crystal & system & theory & remark & result \\
\hline
low-density amorphous InGaZnO$_{4}$ (5.24 g/cm³) & O atom (neighbours Zn at 1.87 Å (which has 4 O), In at 2.00 Å (4 O), In at 2.16 Å (6 O)), defect-free quenched configuration #7, spectral broadening 1 eV, measured ZnO peak used as the energy calibration standard & LAK with a full core hole on r2SCAN geometries & such values missed their lab check; a learned potential made the glass & leading-edge position of the O K-edge XAS at σ$_{abs}$ = 0.25 Mb 530.73 eV; O K-edge absorption centroid position in the 528–548 eV window 538.46 eV; oxygen K-edge absorption peak energy (1st of 4 peaks) 531.7 eV; photon energy of O K-edge absorption peak 2 of 4 534.8 eV; position of the 3rd of 4 oxygen K-edge X-ray absorption peaks 538.6 eV; O K-edge XAS peak position (4th of 4 peaks) 545.6 eV \\
amorphous multicomponent oxide with In, Ga and Zn cations in a mole ratio of 1:2:1 & O atom (neighbours Ga at 1.83 Å (which has 5 O), Ga at 1.92 Å (5 O), In at 2.27 Å (6 O), In at 2.50 Å (6 O)), defect-free quenched configuration #7, spectral broadening 1 eV, measured ZnO peak used as the energy calibration standard & LAK with a full core hole on r2SCAN geometries & such values missed their lab check; a learned potential made the glass & leading-edge position of the O K-edge XAS at σ$_{abs}$ = 0.25 Mb 532.25 eV; O K-edge absorption centroid position in the 528–548 eV window 538.79 eV; oxygen K-edge absorption peak energy (1st of 4 peaks) 534.0 eV; photon energy of O K-edge absorption peak 2 of 4 536.5 eV; position of the 3rd of 4 oxygen K-edge X-ray absorption peaks 539.0 eV; O K-edge XAS peak position (4th of 4 peaks) 541.4 eV \\
amorphous In-Zn oxide (In:Zn = 5:1) & O atom (neighbours In at 2.13 Å (which has 5 O), In at 2.21 Å (5 O), In at 2.22 Å (6 O), In at 2.23 Å (6 O)), defect-free, quenched sample 7, 1 eV broadening, energy scale calibrated to ZnO's measured peak & r2SCAN with a full core hole & such values missed their lab check; a learned potential made the glass & leading-edge position of the O K-edge XAS at σ$_{abs}$ = 0.25 Mb 531.54 eV; O K-edge absorption centroid position in the 528–548 eV window 538.35 eV; oxygen K-edge absorption peak energy (1st of 3 peaks) 533.3 eV; photon energy of O K-edge absorption peak 2 of 3 539.1 eV; position of the 3rd of 3 oxygen K-edge X-ray absorption peaks 543.9 eV \\
amorphous indium gallium oxide with an atomic In:Ga ratio of 1:2 & O atom (neighbours Ga at 2.03 Å (which has 5 O), In at 2.08 Å (5 O), In at 2.11 Å (6 O), Ga at 2.12 Å (6 O)), defect-free quenched configuration #2, spectral broadening 1 eV, measured ZnO peak used as the energy calibration standard & r2SCAN with a full core hole & such values missed their lab check; a learned potential made the glass & leading-edge position of the O K-edge XAS at σ$_{abs}$ = 0.25 Mb 531.68 eV; O K-edge absorption centroid position in the 528–548 eV window 539.03 eV; oxygen K-edge absorption peak energy (1st of 2 peaks) 535.3 eV; photon energy of O K-edge absorption peak 2 of 2 540.9 eV \\
amorphous indium gallium oxide with an atomic In:Ga ratio of 3:1 & O atom (neighbours In at 2.14 Å (which has 4 O), In at 2.15 Å (5 O), In at 2.29 Å (5 O), In at 2.37 Å (6 O)), defect-free quenched configuration #6, spectral broadening 1 eV, measured ZnO peak used as the energy calibration standard & r2SCAN with a full core hole & such values missed their lab check; a learned potential made the glass & leading-edge position of the O K-edge XAS at σ$_{abs}$ = 0.25 Mb 531.46 eV; O K-edge absorption centroid position in the 528–548 eV window 538.18 eV; oxygen K-edge absorption peak energy (1st of 3 peaks) 532.8 eV; photon energy of O K-edge absorption peak 2 of 3 537.6 eV; position of the 3rd of 3 oxygen K-edge X-ray absorption peaks 544.0 eV \\
amorphous gallium zinc oxide with an atomic Ga:Zn ratio of 1:2 & O atom (of those within 4 Å) whose 1s level changes most at an O vacancy (charge 0) & LAK with a full core hole on r2SCAN geometries & such values missed their lab check; a learned potential made the glass; some sites include a lasting rearrangement of the glass & mean O K-edge leading-edge position at 0.25 Mb for the 5 sites with 1 Ga and 3 Zn in the first coordination shell (1 eV broadening, calibrated to the experimental ZnO peak position) 531.80 eV; O K-edge onset for O bonded to 4 Zn (σ = 0.25 Mb, 1 eV broadening, calibrated to expt. ZnO peak, avg. of 8 sites) 531.75 eV; site-averaged O K-edge XANES centroid (28 sites, range 528–548 eV, broadening 1 eV, aligned to the experimental ZnO peak) 538.61 eV; normalized first moment of the O K-edge XAS over 528–548 eV (1 eV broadening, energy axis aligned to the experimental ZnO peak, lowest of 28 sites) 538.21 eV; O K-edge absorption centroid (528–548 eV, 1 eV broadening, calibrated to the measured ZnO peak, maximum over 28 sites) 539.05 eV; 1σ spread of the O K-edge absorption centroid over 28 sites 0.19 eV \\
amorphous gallium zinc oxide with an atomic Ga:Zn ratio of 1:5 & O atom (neighbours Ga at 1.85 Å (which has 4 O), Zn at 1.91 Å (4 O), Zn at 1.98 Å (3 O); 2.44 Å from the defect) at an O vacancy (charge 0; the missing O was bonded to 1 Ga and 3 Zn; nearest metals Zn at 1.3 Å, Zn at 1.6 Å, Zn at 1.8 Å, Ga at 2.3 Å and Zn at 3.3 Å), convolved with a 1 eV broadening function, energies calibrated on the observed peak of ZnO & r2SCAN with a full core hole & such values missed their lab check; a learned potential made the glass & leading-edge position of the O K-edge XAS at σ$_{abs}$ = 0.25 Mb 531.88 eV; O K-edge absorption centroid position in the 528–548 eV window 538.66 eV; oxygen K-edge absorption peak energy (1st of 2 peaks) 535.1 eV; photon energy of O K-edge absorption peak 2 of 2 543.8 eV \\
amorphous multicomponent oxide with In, Ga and Zn cations in a mole ratio of 10:1:1 & O atom (neighbours In at 2.13 Å (which has 6 O), In at 2.16 Å (6 O), In at 2.28 Å (6 O), In at 2.30 Å (6 O)), defect-free quenched configuration #6, spectral broadening 1 eV, measured ZnO peak used as the energy calibration standard & r2SCAN with a full core hole & such values missed their lab check; a learned potential made the glass & leading-edge position of the O K-edge XAS at σ$_{abs}$ = 0.25 Mb 531.44 eV; O K-edge absorption centroid position in the 528–548 eV window 538.09 eV; oxygen K-edge absorption peak energy (1st of 3 peaks) 533.2 eV; photon energy of O K-edge absorption peak 2 of 3 537.9 eV; position of the 3rd of 3 oxygen K-edge X-ray absorption peaks 539.8 eV \\
amorphous indium zinc oxide with an atomic In:Zn ratio of 1:1 & O atom (of those within 4 Å) whose 1s level changes most at an O vacancy (charge +2) & r2SCAN with half a core hole & such values missed their lab check; a learned potential made the glass; some sites aren't minima in HSE06; some sites include a lasting rearrangement of the glass & photon energy at which the O K-edge absorption cross-section rises to 0.25 Mb (mean of 32 sites, 1 eV broadening, calibrated on the experimental ZnO peak) 531.19 eV; onset energy E$_{onset}$ of the O K absorption edge at 0.25 Mb (smallest of 32 site values, 1 eV broadening, calibrated against the measured ZnO peak) 530.00 eV; max E$_{onset}$ of the O K edge (32 sites, σ$_{abs}$ = 0.25 Mb, broadening 1 eV, aligned to exp. ZnO peak) 531.97 eV; site-to-site variation in the oxygen K-edge onset (1σ, 32 sites) 0.44 eV; mean O K-edge leading-edge position at 0.25 Mb for the 9 sites with 2 In and 2 Zn in the first coordination shell (1 eV broadening, calibrated to the experimental ZnO peak position) 531.29 eV; O K-edge onset for O bonded to 3 In (σ = 0.25 Mb, 1 eV broadening, calibrated to expt. ZnO peak, avg. of 4 sites) 530.85 eV \\
amorphous gallium zinc oxide with an atomic Ga:Zn ratio of 5:1 & O atom (neighbours Ga at 1.88 Å (which has 5 O), Ga at 2.01 Å (5 O), Zn at 2.02 Å (4 O), Zn at 2.30 Å (4 O)), defect-free quenched configuration #5, spectral broadening 1 eV, measured ZnO peak used as the energy calibration standard & LAK with a full core hole on r2SCAN geometries & such values missed their lab check; a learned potential made the glass & leading-edge position of the O K-edge XAS at σ$_{abs}$ = 0.25 Mb 532.44 eV; O K-edge absorption centroid position in the 528–548 eV window 538.55 eV; oxygen K-edge absorption peak energy (1st of 3 peaks) 534.4 eV; photon energy of O K-edge absorption peak 2 of 3 537.6 eV; position of the 3rd of 3 oxygen K-edge X-ray absorption peaks 541.6 eV \\
amorphous gallium zinc oxide with an atomic Ga:Zn ratio of 1:1 & O atom (neighbours Ga at 1.83 Å (which has 4 O), Ga at 1.83 Å (4 O), Zn at 2.05 Å (5 O)), defect-free quenched configuration #1, spectral broadening 1 eV, measured ZnO peak used as the energy calibration standard & r2SCAN with a full core hole & such values missed their lab check; a learned potential made the glass & leading-edge position of the O K-edge XAS at σ$_{abs}$ = 0.25 Mb 532.55 eV; O K-edge absorption centroid position in the 528–548 eV window 538.70 eV; oxygen K-edge absorption peak energy (1st of 3 peaks) 535.6 eV; photon energy of O K-edge absorption peak 2 of 3 537.9 eV; position of the 3rd of 3 oxygen K-edge X-ray absorption peaks 541.0 eV \\
amorphous multicomponent oxide with In, Ga and Zn cations in a mole ratio of 3:1:1 & O atom (neighbours In at 2.05 Å (which has 5 O), In at 2.06 Å (5 O), In at 2.28 Å (6 O)), defect-free quenched configuration #5, spectral broadening 1 eV, measured ZnO peak used as the energy calibration standard & r2SCAN with a full core hole & such values missed their lab check; a learned potential made the glass & leading-edge position of the O K-edge XAS at σ$_{abs}$ = 0.25 Mb 531.10 eV; O K-edge absorption centroid position in the 528–548 eV window 538.44 eV; oxygen K-edge absorption peak energy (1st of 3 peaks) 533.2 eV; photon energy of O K-edge absorption peak 2 of 3 537.8 eV; position of the 3rd of 3 oxygen K-edge X-ray absorption peaks 547.2 eV \\